DFT results

transition-state theory on rev-vdW-DF2//r2SCAN+rVV10 run on clean TiN (100) facet, (1,3-cyclohexadiene)(p-cymene)ruthenium adsorbed on a full inhibitor layer of bis(dimethylamino)dimethylsilane (bound by SiMe2(NMe2)2 → SiC4H12N* + C2H6N*; 1.1 per nm²), less one molecule per cell,, supercell area 1.78 nm², p_gas = 10 Pa (remark: not checked against measurements; with estimated vibrations) finished: log10(θ) at adsorption-desorption equilibrium for the intact molecule, 250 °C, reactions ignored = -5.1
rev-vdW-DF2//r2SCAN+rVV10 run on Ru (0001), bare, reaction Ru(tmm)(CO)3 → C7H5O3Ru* + H* (by C-H scission; Ru(tmm)(CO)3 = tricarbonyl(trimethylenemethane)ruthenium) at a full inhibitor layer of (dimethylamino)dimethyl(octyl)silane (bound by SiMe2(nOct)(NMe2) → SiC12H28N* + ½ H2; 1.9 per nm²), 1.57 nm² surface unit cell (remark: not checked against measurements; no path to this product was searched) finished: ΔE_rxn (separated reactants → adsorbed products) = -0.63 eV
transition-state theory on r2SCAN+rVV10 run on Cu (111), bare, reaction Ru(C6H6)(chd) → C12H13Ru* + H* (by C-H scission; Ru(C6H6)(chd) = (benzene)(1,3-cyclohexadiene)ruthenium) at a full inhibitor layer of aniline (bound by aniline → C6H6N* + ½ H2; 5.4 per nm²), less one molecule per cell,, supercell area 1.48 nm², p_gas = 10 Pa (remark: not checked against measurements; a higher saddle may lie on the way; a surface atom is drawn up, over an unknown barrier; an unconfirmed saddle; assumes that the H is carried off; with estimated vibrations) finished: log10 of the net rate per site in s⁻¹ at 150 °C, ignoring competing reactions = -36.9, log10 of the net rate per site in s⁻¹ at 250 °C, ignoring competing reactions = -29.9, log10 of the net rate per site in s⁻¹ at 350 °C, ignoring competing reactions = -25.2
transition-state theory on optB88-vdW//r2SCAN+rVV10 (no better than guessing on published processes) run on bare ruthenium(0001) versus amorphous SiO2, OH coverage 4.1 nm⁻², initial uptake of hydridodimethylaluminium with no inhibitor, precursor pressure at the surface 10 Pa (remark: r2SCAN+rVV10 missed its lab check on sticking probabilities; first steps on ideal surfaces, not a film's selectivity; one patch of a glass that a learned potential made; the slab has a lower form; this approach missed its lab check on selectivity; uptake on Ru(0001) may be too high) finished: lg of the substrate-to-substrate uptake rate ratio, Ru(0001) divided by SiO2, T = 150 °C = 0.0, lg of the substrate-to-substrate uptake rate ratio, Ru(0001) divided by SiO2, T = 250 °C = 0.0, lg of the substrate-to-substrate uptake rate ratio, Ru(0001) divided by SiO2, T = 350 °C = 0.0
optB88-vdW//r2SCAN+rVV10 run on amorphous-like RuO2 layer on Ru(0001) with 3.8 surface OH per nm² (modelling Ru's native oxide), reaction O-H* + MoO2Br2 → O-MoO2Br* + HBr, 1.57 nm² surface unit cell (remark: r2SCAN+rVV10 missed its lab check on barriers; includes a change of the surface's moments; its electronic state is in doubt; one patch of a glass that a learned potential made; the adsorbed molecule has a nearly broken bond) finished: transition-state energy relative to the adsorbed state = 0.96 eV
r2SCAN+rVV10 run on H/Si(110) (1 H on each first-layer Si), reaction Si-H* + RuO4 → Si-(RuO4·H)*, 1.25 nm² surface unit cell (remark: this method missed its lab check on barriers; a lower path may exist; a lower, reacted state exists; an electron probably moves on adsorption) finished: transition-state energy relative to the adsorbed state = 0.17 eV
HSE06-D3(BJ)//r2SCAN+rVV10 run on amorphous SiO2 with 4.1 OH per 100 Å² of surface, reaction [C6H5O]* + MoO2Cl2 → Cl* + [C6H5O]MoO2Cl at a full inhibitor layer of phenol (bound by phenol + OH* → C6H5O* + H2O; 4.1 per nm²), 1.45 nm² surface unit cell (remark: not checked against measurements; one patch of a glass that a learned potential made; the slab has a lower form) finished: transition-state energy relative to the separated reactants = 1.60 eV, transition-state energy relative to the adsorbed state = 2.22 eV, ΔE_rxn (separated reactants → adsorbed products) = 0.40 eV, net reaction energy with reactants and products at infinite separation = 1.22 eV
transition-state theory on ωB97M-V//r2SCAN+rVV10 run on bare a-HfO2, MoF6 adsorbed, supercell area 1.19 nm², p_gas = 10 Pa (remark: not checked against measurements; a lower, reacted state exists; includes a rearrangement of the surface; one patch of a glass that a learned potential made) finished: log10(θ) at adsorption-desorption equilibrium for the intact molecule, 250 °C, reactions ignored = 0.0
HSE06-D3(BJ)//r2SCAN+rVV10 run on amorphous TiO2 with 4.1 OH per nm², carrying the product of O-H* + Ru(chd)(CO)3 → O-Ru(CO)3(chd·H)*, reaction Ru(CO)3(chd·H)* + H2 → Ru(CO)2(chd·H)(H2)* + CO, 1.46 nm² surface unit cell (remark: not checked against measurements; a lower path may exist; one patch of a glass that a learned potential made; the ligand could probably leave far faster unaided) finished: transition-state energy relative to the adsorbed state = 1.30 eV, transition-state energy relative to the separated reactants = 1.15 eV
transition-state theory on optB88-vdW//r2SCAN+rVV10 run on uncovered cubic TaN(100) in a distorted form, reaction HfCl4 → HfCl3* + Cl* at a full inhibitor layer of bis(dimethylamino)dimethylsilane (bound by SiMe2(NMe2)2 → SiC4H12N* + C2H6N*; 1.3 per nm²), supercell area 1.54 nm², p_gas = 10 Pa (remark: not checked against measurements; its electronic state is in doubt; the ideal slab's distortion is peculiar to this cell; with estimated vibrations) finished: log10[k(250 °C)/s⁻¹] for the adsorbed precursor state reacting = 5.6
transition-state theory on rev-vdW-DF2//r2SCAN+rVV10 run on bare Rh(111), tricarbonyl(trimethylenemethane)ruthenium adsorbed on a full inhibitor layer of aniline (bound by aniline → C6H6N* + ½ H2; 3.0 per nm²), 0.99 nm² cell (remark: not checked against measurements; its electronic state is in doubt; r2SCAN+rVV10's magnetism here may be an artefact; with estimated vibrations) finished: Arrhenius activation energy of molecular desorption at 250 °C = 0.54 eV, lg(k_des/s⁻¹), molecular desorption, T = 150 °C = 11.1, lg(k_des/s⁻¹), molecular desorption, T = 250 °C = 12.4
transition-state theory on r2SCAN+rVV10 (no better than guessing on published processes) run on bare Cu(111) versus methylated amorphous SiO2 (a model of SiOCH), with 2.8 Si-CH3 and 1.4 OH per nm², initial uptake of Co(CO)3(NO) with no inhibitor, precursor pressure at the surface 10 Pa (remark: this method missed its lab check on sticking probabilities; first steps on ideal surfaces, not a film's selectivity; one patch of a glass that a learned potential made; the limits are for a further step that takes 1 s or no time; the slab may have a lower form; this approach missed its lab check on selectivity) finished: lower bound on log10(r_uptake on Cu(111) / r_uptake on SiOCH) at 250 °C = 12.8, lower bound on log10(r_uptake on Cu(111) / r_uptake on SiOCH) at 350 °C = 10.1, orders of magnitude by which uptake on Cu(111) is faster than on SiOCH at 250 °C, upper limit = 14.1
transition-state theory on optB88-vdW//r2SCAN+rVV10 run on W (110), bare, tris(tert-butoxy)(hydroxy)silane adsorbed on a full inhibitor layer of (dimethylamino)trimethylsilane (bound by SiMe3(NMe2) → SiC5H14N* + ½ H2; 2.0 per nm²), less one molecule per cell,, supercell area 1.48 nm², p_gas = 10 Pa (remark: not checked against measurements; with estimated vibrations) finished: log10(θ) at adsorption-desorption equilibrium for the intact molecule, 250 °C, reactions ignored = -0.6
transition-state theory on r2SCAN+rVV10 (no better than guessing on published processes) run on disordered RuO2 overlayer on Ru(0001) (3.8 OH per nm², a model of ruthenium's native oxide) versus amorphous SiO2 with 4.1 OH per square nanometre, initial uptake of tetrakis(ethylmethylamido)hafnium with no inhibitor, precursor pressure at the surface 10 Pa (remark: this method missed its lab check on sticking probabilities; first steps on ideal surfaces, not a film's selectivity; one patch of a glass that a learned potential made; the slab has a lower form; this approach missed its lab check on selectivity; uptake on SiO2 may be too high; uptake on oxidised Ru may be too high) finished: log₁₀ of the uptake-rate ratio of oxidized Ru to SiO2 at 150 °C = 0.0, log₁₀ of the uptake-rate ratio of oxidized Ru to SiO2 at 250 °C = 0.0, log₁₀ of the uptake-rate ratio of oxidized Ru to SiO2 at 350 °C = 0.0
transition-state theory on rev-vdW-DF2//r2SCAN+rVV10 run on hydroxylated hexagonal La2O3(0001) (10.0 OH/nm²), tetrakis(dimethylamido)hafnium adsorbed on a full inhibitor layer of aniline (bound by aniline + OH* → C6H6N* + H2O; 3.3 per nm²), less one molecule per cell,, supercell area 1.20 nm², p_gas = 10 Pa (remark: not checked against measurements; the slab has a lower form; the surface has many forms, and lower ones may exist; with estimated vibrations) finished: log10(θ) at adsorption-desorption equilibrium for the intact molecule, 250 °C, reactions ignored = -8.5
rev-vdW-DF2//r2SCAN+rVV10 run on w-CoO(0001) with a bridging OH density of 5.7 × 10¹⁴ cm⁻² (Co native oxide model), reaction Ru(tmm)(CO)3 → C7H5O3Ru* + H* (by C-H scission, and then H2O leaves to the gas; Ru(tmm)(CO)3 = tricarbonyl(trimethylenemethane)ruthenium) at a full inhibitor layer of butylphosphonic acid (bound by BuPO3H2 → PC4H10O3* + H*; 2.8 per nm²), 1.40 nm² surface unit cell (remark: not checked against measurements; this method nearly closes the oxide's gap) finished: ΔE_rxn (separated reactants → adsorbed products) = 1.64 eV, net reaction energy with reactants and products at infinite separation = 2.37 eV
optB88-vdW//r2SCAN+rVV10 run on (0001) face of beta-Si3N4 carrying 6.0 silicon-hydrogen bonds and 6.0 NH groups per square nanometre, reaction N-H* + HfCp(NMe2)3 → N-Hf(C5H5)(NMe2)2* + HNMe2 (HfCp(NMe2)3 = (cyclopentadienyl)tris(dimethylamido)hafnium), 1.50 nm² surface unit cell (remark: not checked against measurements) finished: net reaction energy with reactants and products at infinite separation = 0.03 eV
transition-state theory on r2SCAN+rVV10 run on amorphous Ta2O5 with 4.7 OH per 100 Å² of surface, reaction MoCl5 → MoCl4* + Cl* at a full inhibitor layer of aniline (bound by aniline + OH* → C6H6N* + H2O; 3.9 per nm²), less one molecule per cell,, supercell area 1.27 nm², p_gas = 10 Pa (remark: not checked against measurements; a product has no bond to the surface, and might desorb; an unconfirmed saddle; one patch of a glass that a learned potential made; the adsorbed precursor is ionized, so this holds only at about one per cell; the product can fall back, so it assumes a further step that takes 1 s; the slab has a lower form; with estimated vibrations) finished: log10 of the net rate per site in s⁻¹ at 550 °C, ignoring competing reactions = -9.0
transition-state theory on rev-vdW-DF2//r2SCAN+rVV10 run on Mo (110), bare, reaction Si(NCO)4 → Si(NCO)3* + NCO* at a full inhibitor layer of butanethiol (bound by BuSH → C4H9S* + ½ H2; 5.9 per nm²), less one molecule per cell,, supercell area 1.54 nm², p_gas = 10 Pa (remark: not checked against measurements; from a constrained structure, not a true saddle; the inhibitors move aside, over an unknown barrier; the product can fall back, so it assumes a further step that takes 1 s; the top may be a constrained point on the way into the layer; with estimated vibrations) finished: log10 of the net rate per site in s⁻¹ at 150 °C, ignoring competing reactions = -14.4, log10 of the net rate per site in s⁻¹ at 250 °C, ignoring competing reactions = -12.1, log10 of the net rate per site in s⁻¹ at 350 °C, ignoring competing reactions = -12.7
optB88-vdW//r2SCAN+rVV10 run on amorphous Al2O3 with a surface F density of 7.2 nm⁻², reaction F* + MoCl5 → Cl* + MoFCl4 at a full inhibitor layer of aniline (bound by aniline → aniline*; 0.9 per nm²), 1.11 nm² surface unit cell (remark: not checked against measurements; one patch of a glass that a learned potential made; the slab has a lower form) finished: net reaction energy with reactants and products at infinite separation = 0.16 eV
r2SCAN+rVV10 run on amorphous WO3 with 4.1 OH per nm² (a model of tungsten's native oxide), carrying the product of O-H* + RuCp2 → O-Ru(C5H5)* + CpH, H2 adsorbed, 1.46 nm² surface unit cell (remark: one patch of a glass that a learned potential made; the precursor's own reaction is doubtful) finished: shortest distance from the molecule's H to the surface's O = 2.64 Å, Bader charge of the adsorbate = 0.00 e
HSE06-D3(BJ)//r2SCAN+rVV10 run on Si0.5Ge0.5(100) with Si–Ge dimers each carrying OH on the Si and H on the Ge, the OH alternating sides along the row, tricarbonyl(trimethylenemethane)ruthenium adsorbed on a full inhibitor layer of (dimethylamino)trimethylsilane (bound by SiMe3(NMe2) + H* → SiC3H9* + C2H7N; 3.3 per nm²), less one molecule per cell,, 1.22 nm² surface unit cell (remark: not checked against measurements; one random arrangement of the alloy) finished: energy change on adsorption of the intact molecule (negative if bound) = -0.59 eV
transition-state theory on optB88-vdW//r2SCAN+rVV10 run on a-MoO3 with 4.1 OH/nm² (Mo native oxide model), reaction Ru(EtCp)2 → C14H17Ru* + H* (by C-H scission; Ru(EtCp)2 = bis(ethylcyclopentadienyl)ruthenium) at a full inhibitor layer of (dimethylamino)trimethylsilane (bound by SiMe3(NMe2) + H* → SiC3H9* + C2H7N; 2.7 per nm²), less one molecule per cell,, supercell area 1.46 nm², p_gas = 10 Pa (remark: not checked against measurements; a lower path may exist; a surface atom is drawn up, over an unknown barrier; from a constrained structure, not a true saddle; one patch of a glass that a learned potential made; the product can fall back, so it assumes a further step that takes 1 s; with estimated vibrations) finished: log10 of the net rate per site in s⁻¹ at 150 °C, ignoring competing reactions = -12.9, log10 of the net rate per site in s⁻¹ at 250 °C, ignoring competing reactions = -11.0, log10 of the net rate per site in s⁻¹ at 350 °C, ignoring competing reactions = -11.4
transition-state theory on r2SCAN+rVV10 run on bare C54-TiSi2(001), reaction C2H3O2* + H2O → AcOH + OH* at a full inhibitor layer of acetic acid (bound by AcOH → C2H3O2* + H*; 3.2 per nm²), 1.57 nm² cell, gas at 10 Pa (remark: this method missed its lab check on layers' densities and losses; includes a rearrangement of the surface; the slab has a lower form) finished: Ea(from adsorbed state, 250 °C) in the Arrhenius rate law = 0.58 eV, log10(A / s⁻¹) for the reaction from the adsorbed state at 250 °C = 12.5, log10[k(250 °C)/s⁻¹] for the adsorbed precursor state reacting = 6.9
RPBE//r2SCAN+rVV10 run on bare Co(0001), reaction Hf(OiPr)4 → C12H27HfO4* + H* (by C-H scission; Hf(OiPr)4 = tetraisopropoxohafnium), 1.47 nm² cell (remark: r2SCAN+rVV10 missed its lab check on barriers) finished: transition-state energy relative to the adsorbed state = 1.00 eV, transition-state energy relative to the separated reactants = 2.13 eV
transition-state theory on rev-vdW-DF2//r2SCAN+rVV10 (no better than guessing on published processes) run on bare TiN(100) versus amorphous SiO2 with 4.1 OH per nm², initial uptake of bis(acetylacetonato)dicarbonylruthenium with no inhibitor, precursor pressure at the surface 10 Pa (remark: this method missed its lab check on sticking probabilities; first steps on ideal surfaces, not a film's selectivity; one patch of a glass that a learned potential made; the limits are for a further step that takes 1 s or no time; the slab has a lower form; this approach missed its lab check on selectivity; uptake on SiO2 is rough; uptake on TiN(100) may be too high) finished: lower end of the estimated range of log10 of the TiN(100) versus SiO2 uptake-rate ratio at 150 °C = 6.8, upper limit of the common logarithm of the ratio of the uptake rate on the (100) surface of TiN to that on SiO2 at 150 °C = 12.8